{"compound": "TS2 (In–P hydrolysis by H2O, InP model cluster In(OH)2(H2O)-PH2, aqueous phase)", "system": "1 further explicit water, in pure water, hydrolysis; at this point: In-P breaks", "method": "B3LYP-D4/C-PCM", "length of the In–P bond to the leaving group [Å]": 3.249, "modulus of the imaginary frequency ωi [cm⁻¹]": 40}
{"compound": "TS2 for the aqueous H2O2 oxidation of the In-P bond in the In(OH)2(H2O)-PH2 cluster model of InP", "system": "4 further explicit waters, etchant at 1 mol/L, multistep oxidation; at this point: 2 H transfers", "method": "B3LYP-D4/C-PCM", "length of the In–P bond to the leaving group [Å]": 2.664, "modulus of the imaginary frequency ωi [cm⁻¹]": 767}